Simulation summary

1. monoclinic HfO2 [P21/c, monoclinic], F–Sn defect pair (F_i–Sn_Hf), charge -3, atom: F with 3 Hf at 2.19 to 2.73 Å, 8 O at 2.33 to 2.82 Å and 1 Sn at 2.52 Å, part of the defect: HSE06 ΔSCF on r2SCAN geometries (remark: such values missed their lab check, which had only other elements) core-level F 1s binding-energy shift (relative to F on O's site at charge +1) -2.62 eV
2. Mo(110) with one threefold-site O atom per two top-layer Mo atoms (2×1 periodicity), F atom (bonded to 3 Mo of the surface) of adsorbed atomic F, θ = 0.89 nm⁻²: PBEsol ΔSCF on r2SCAN+rVV10 geometries (remark: not checked against measurements) core-level F 1s binding-energy shift (relative to F bonded to H in gaseous HF, after adding the adsorbate-free surface's work function) -4.71 eV
3. α-Al2O3 [R-3c, rhombohedral], F–Cl defect pair (F_O–Cl_O), charge 0, atom: F with 2 Al at 1.75 to 1.88 Å and 2 O at 2.28 Å, part of the defect: HSE06 ΔSCF on r2SCAN geometries (remark: such values missed their lab check, which had only other elements) core-level F 1s binding-energy shift (relative to F on O's site at charge +1) -2.77 eV
4. clean Si-Co-Si trilayer-terminated CoSi2(111), F atom (bonded to C; F-C 1.37 Å; one of 4 alike) of intact adsorbed hexafluorobutadiene, θ = 0.91 nm⁻²: RPBE ΔSCF on r2SCAN+rVV10 geometries (remark: not checked against measurements; at best metastable, as a reacted form is lower) core-level F 1s binding-energy shift (relative to F bonded to C in gaseous C4F6, 1.31 Å from its heavy neighbour, after adding the adsorbate-free surface's work function) -3.63 eV
5. amorphous InGaZnO4 with 6.9 OH groups/nm², F atom (bonded to Ga of the surface; accepting an H bond from O) of reacted NF3 (split into FNO (with O from the slab, with no bond to the surface), F (on Ga and Zn) and F (on Ga)), θ = 0.86 nm⁻²: r2SCAN ΔSCF on r2SCAN+rVV10 geometries (remark: not checked against measurements; one small patch, and a learned potential made the glass; the surface is metastable, as it has a lower form; other products may be lower) core-level F 1s binding-energy shift (relative to F bonded to N in gaseous NF3) -5.62 eV, initial-state part of the F 1s shift (relative to F bonded to N in gaseous NF3) -4.08 eV, final-state (screening) part of the F 1s shift (relative to F bonded to N in gaseous NF3) -1.54 eV
6. bare Ir(111), F atom (bonded to Ir of the surface; one of 2 alike) of reacted NF3 (split into FN (on Ir) and 2 × F (on Ir)), coverage 0.98 per nm²: PBEsol ΔSCF on r2SCAN+rVV10 geometries (remark: not checked against measurements; other products may be lower) core-level F 1s binding-energy shift (relative to F bonded to N in gaseous NF3, after adding the adsorbate-free surface's work function) -7.18 eV
7. α-cristobalite SiO2(101) surface with 4.9 single silanol groups per nm², F atom (bonded to Ge; accepting an H bond from O; one of 3 alike) of intact adsorbed GeF4, θ = 0.61 nm⁻²: HSE06 ΔSCF on r2SCAN+rVV10 geometries (remark: not checked against measurements; at best metastable, as a reacted form is lower) core-level F 1s binding-energy shift (relative to F bonded to Ge in gaseous GeF4) -1.71 eV
8. bare NiAl(110), F atom (bonded to Ta; one of 3 alike) of intact adsorbed TaF5, coverage 1.08 per nm²: r2SCAN ΔSCF on r2SCAN+rVV10 geometries (remark: not checked against measurements) core-level F 1s binding-energy shift (relative to F bonded to Ta in gaseous TaF5, 1.88 Å from its heavy neighbour, after adding the adsorbate-free surface's work function) -2.84 eV, initial-state part of the F 1s shift (relative to F bonded to Ta in gaseous TaF5, 1.88 Å from its heavy neighbour, after adding the adsorbate-free surface's work function) -0.13 eV, final-state (screening) part of the F 1s shift (relative to F bonded to Ta in gaseous TaF5, 1.88 Å from its heavy neighbour, after adding the adsorbate-free surface's work function) -2.71 eV
9. bare RuAl(110), F atom (bonded to 2 Al of the surface) of reacted SF6 (split into F3S (on Ru), 2 × F (on Al and Ru) and F (on Al)), coverage 1.00 per nm²: r2SCAN ΔSCF on r2SCAN+rVV10 geometries (remark: not checked against measurements; other products may be lower) core-level F 1s binding-energy shift (relative to F bonded to S in gaseous SF6, after adding the adsorbate-free surface's work function) -5.36 eV, initial-state part of the F 1s shift (relative to F bonded to S in gaseous SF6, after adding the adsorbate-free surface's work function) -1.50 eV, final-state (screening) part of the F 1s shift (relative to F bonded to S in gaseous SF6, after adding the adsorbate-free surface's work function) -3.86 eV
10. uncovered (110) face of tungsten, F atom (in F5W; bonded to W, and to W of the surface; one of 4 alike) of the adsorbed product of the step WF6 → WF5* + F*, θ = 0.88 nm⁻²: PBEsol ΔSCF on r2SCAN+rVV10 geometries (remark: not checked against measurements; the product may have lower forms) core-level F 1s binding-energy shift (relative to F bonded to W in gaseous WF6, after adding the adsorbate-free surface's work function) -3.84 eV
11. clean (001)-oriented C54 TiSi2 surface, F atom (bonded to W, and to Ti of the surface; F-W 2.15 Å, F-surface Ti 1.94 Å) of intact adsorbed WF6, θ = 0.64 nm⁻²: RPBE ΔSCF on r2SCAN+rVV10 geometries (remark: not checked against measurements; the thin slab distorts; the surface is metastable, as it has a lower form; at best metastable, as a reacted form is lower) core-level F 1s binding-energy shift (relative to F bonded to W in gaseous WF6, after adding the adsorbate-free surface's work function) -4.97 eV
12. bare Ru(0001), F atom (bonded to Hf) of intact adsorbed HfF4, coverage 0.99 per nm²: r2SCAN ΔSCF on r2SCAN+rVV10 geometries (remark: not checked against measurements) core-level F 1s binding-energy shift (relative to F bonded to Hf in gaseous HfF4, after adding the adsorbate-free surface's work function) -3.22 eV, initial-state part of the F 1s shift (relative to F bonded to Hf in gaseous HfF4, after adding the adsorbate-free surface's work function) -0.90 eV, final-state (screening) part of the F 1s shift (relative to F bonded to Hf in gaseous HfF4, after adding the adsorbate-free surface's work function) -2.32 eV
13. 4H-SiC, F–F defect pair (F_i–F_C), 4H polytype, charge +2, on the C site with 4 Si at 1.89 Å, atom: F with 2 Si at 1.76 to 1.77 Å and 1 F at 2.03 Å, part of the defect: HSE06 ΔSCF on r2SCAN geometries (remark: such values missed their lab check, which had only other elements) core-level F 1s binding-energy shift (relative to F on C's site at charge +1) 0.72 eV
14. Si0.5Ge0.5(100)-(2×1) with the dangling bond of every dimer atom saturated by one H, F atom (bonded to Si of the surface; one of 2 alike) of reacted F2 (split into 2 × F (on Si)), θ = 0.82 nm⁻²: r2SCAN ΔSCF on r2SCAN+rVV10 geometries (remark: not checked against measurements; one random arrangement of the alloy; other products may be lower) core-level F 1s binding-energy shift (relative to F bonded to F in gaseous F2) -6.03 eV, initial-state part of the F 1s shift (relative to F bonded to F in gaseous F2) -2.95 eV, final-state (screening) part of the F 1s shift (relative to F bonded to F in gaseous F2) -3.08 eV
15. bare AlN(10-10), F atom (bonded to Al of the surface; F-surface Al 1.66 Å) of reacted NF3 (split into N (on N) and 3 × F (on Al)), coverage 1.08 per nm²: PBEsol ΔSCF on r2SCAN+rVV10 geometries (remark: not checked against measurements; other products may be lower) core-level F 1s binding-energy shift (relative to F bonded to N in gaseous NF3) -6.30 eV
16. wurtzite GaN [P63mc, hexagonal], F–Mg defect pair (F_i–Mg_Ga), charge -2, atom: F with 1 Mg at 1.88 Å, 2 Ga at 1.99 Å and 6 N at 2.34 to 2.45 Å, part of the defect: PBEsol ΔSCF on r2SCAN geometries (remark: such values missed their lab check, which had only other elements) core-level F 1s binding-energy shift (relative to F on N's site at charge +2) -3.81 eV
17. diamond cubic Si [Fd-3m], Zn on Si's site next to interstitial F, charge -1, atom: F with 1 Si at 1.63 Å and 1 Zn at 2.06 Å, part of the defect: HSE06 ΔSCF on r2SCAN geometries (remark: such values missed their lab check, which had only other elements; one k-point can split like atoms by about 0.3 eV) core-level F 1s binding-energy shift (relative to interstitial F at charge +1) -2.36 eV
18. amorphous Si2N2O with 1.7 NH2, 3.4 OH and 3.4 NH per nm², F atom (in C5HF6O2, which has no bond to the surface; bonded to C; one of 6 alike) of reacted hexafluoroacetylacetone (enol) (split into C5HF6O2 (with no bond to the surface) and H (on N)), θ = 0.85 nm⁻²: r2SCAN ΔSCF on r2SCAN+rVV10 geometries (remark: not checked against measurements; one small patch, and a learned potential made the glass; the surface is metastable, as it has a lower form; other products may be lower) core-level F 1s binding-energy shift (relative to F bonded to C in gaseous Hhfac, 1.34 Å from its heavy neighbour) -2.12 eV, initial-state part of the F 1s shift (relative to F bonded to C in gaseous Hhfac, 1.34 Å from its heavy neighbour) -1.37 eV, final-state (screening) part of the F 1s shift (relative to F bonded to C in gaseous Hhfac, 1.34 Å from its heavy neighbour) -0.75 eV
19. uncovered (111) face of copper, F atom (bonded to Al, and to Cu of the surface) of intact adsorbed AlMe2F, θ = 1.14 nm⁻²: r2SCAN ΔSCF on r2SCAN+rVV10 geometries (remark: not checked against measurements) core-level F 1s binding-energy shift (relative to F bonded to Al in gaseous AlMe2F, after adding the adsorbate-free surface's work function) -2.31 eV, initial-state part of the F 1s shift (relative to F bonded to Al in gaseous AlMe2F, after adding the adsorbate-free surface's work function) 0.78 eV, final-state (screening) part of the F 1s shift (relative to F bonded to Al in gaseous AlMe2F, after adding the adsorbate-free surface's work function) -3.09 eV
20. NiSi(010) (clean surface, Pnma indexing, b = shortest axis), F atom (bonded to Si of the surface; one of 2 alike) of reacted F2 (split into 2 × F (on Si)), θ = 0.89 nm⁻²: PBEsol ΔSCF on r2SCAN+rVV10 geometries (remark: not checked against measurements; the thin slab distorts; the surface is metastable, as it has a lower form; other products may be lower) core-level F 1s binding-energy shift (relative to F bonded to F in gaseous F2, after adding the adsorbate-free surface's work function) -7.10 eV
21. diamond-cubic Ge [Fd-3m], vacancy of Ge next to interstitial F, at the measured lattice, charge +1, atom: F with 1 Ge at 1.84 Å, part of the defect: r2SCAN ΔSCF (remark: such values missed their lab check, which had only other elements; one k-point can split like atoms by about 0.3 eV; less sure, as charge may have moved towards the hole) core-level F 1s binding-energy shift (relative to interstitial F at charge -1) 2.23 eV, final-state (screening) part of the F 1s shift (relative to interstitial F at charge -1) 0.20 eV
22. clean c-TaN(100) with a distorted structure, F atom (bonded to Mo; 3.4 Å above the adsorbate-free surface's top heavy atom) of intact adsorbed MoF6, θ = 0.65 nm⁻²: PBEsol ΔSCF on r2SCAN+rVV10 geometries (remark: not checked against measurements; the thin slab distorts; the surface is metastable, as it has a lower form; the slab is probably too thin, so it may be 0.4 eV off; at best metastable, as a reacted form is lower) core-level F 1s binding-energy shift (relative to F bonded to Mo in gaseous MoF6, after adding the adsorbate-free surface's work function) -6.69 eV
23. bare, unpassivated (100) TiN, F atom (bonded to Ti of the surface; one of 3 alike) of reacted ClF3 (split into Cl (on Ti) and 3 × F (on Ti)), θ = 0.86 nm⁻²: r2SCAN ΔSCF on r2SCAN+rVV10 geometries (remark: not checked against measurements; other products may be lower) core-level F 1s binding-energy shift (relative to F bonded to Cl in gaseous ClF3, the mean over its unlike such atoms, after adding the adsorbate-free surface's work function) -6.53 eV, initial-state part of the F 1s shift (relative to F bonded to Cl in gaseous ClF3, the mean over its unlike such atoms, after adding the adsorbate-free surface's work function) -3.87 eV, final-state (screening) part of the F 1s shift (relative to F bonded to Cl in gaseous ClF3, the mean over its unlike such atoms, after adding the adsorbate-free surface's work function) -2.66 eV